Simulation summary

[PBE0] strontium zinc phosphide (Sr2Zn2P3) (P-1, #2): computed widest gap near the Fermi level = 1.444 eV, computed gap between filled and empty levels = 1.444 eV
[MS0] K2FeCuC6N6 (P-1), neutral N vacancy (site 3 of 3), 32-atom cell: computed widest gap near the Fermi level = 1.186 eV, computed gap between filled and empty levels = 0.000 eV
[PBE0] alpha′-Ga2S3 (Cc, #9): computed widest gap near the Fermi level = 3.662 eV, computed gap between filled and empty levels = 3.662 eV; vs experimental value: band gap = 3.2 eV
[rev-vdW-DF2] LiNbO3-type ZnGeO3 (R3c, #161), Si_{Ge} defect, 1/8 substitution: computed widest gap near the Fermi level = 1.907 eV, computed gap between filled and empty levels = 1.907 eV